First-principles data

When the CdSnTe3(11-20) surface [R3m] (4.4 Å film) is calculated with DFT (LDA) (remark: doubtful: it includes the strain energy of another functional's geometry), the specific surface energy is 0.2 J m⁻².

When the BaAl2Si2(010) surface [Pnma] (8.5 Å film) is calculated with revPBE (remark: doubtful: it includes the strain energy of another functional's geometry), the specific surface energy is 0.8 J m⁻².

When nickel is calculated with EAM (force field), the Hill shear modulus is 86.38 GPa, the VRH-averaged elastic modulus E is 223.6 GPa, the elastic constant C11 is 247.0 GPa, the elastic constant C12 is 148.4 GPa, the elastic constant C44 is 125.7 GPa and the νH is 0.294. Experiment gives it a shear modulus of 79 GPa (fcc, polycrystal), a Young's modulus of 206 GPa (purity >98%), a C11 of 248.1 GPa (fcc, 298 K), a C12 of 147.3 GPa (cubic, single crystal, 298 K), a C44 of 118.5 GPa (single crystal, 298 K, demagnetised) and a Poisson's ratio of 0.3 (annealed).

We ran DFT-PBE on the MgCdZn4O6(010) surface [Cm] (15.1 Å film) and found that its specific surface energy is 0.8 J m⁻².